DFT results

substitutional carbon (C_O) near the interface in an amorphous Al2O3-on-InGaZnO4 stack, both layers amorphous, 6.3 Å into the a-InGaZnO4 from interface 2 by TASK (remark: one site in one model; shallow levels aren't counted; the defect moves or rebonds away from this site; its depth differs with its charge) -> lowest-formation-energy charge state across the whole amorphous InGaZnO4 band gap 6 e
C on O's site with added H near the interface of amorphous SiO2 on amorphous InGaZnO4 (model 2), 1.9 Å into the amorphous InGaZnO4 from interface 1 by r²SCAN (remark: one site in one model; shallow levels aren't counted; the passivant doesn't stay bonded at the defect; includes a wider rearrangement of the stack; its depth differs with its charge) -> lowest-formation-energy charge state across the whole amorphous InGaZnO4 band gap 7 e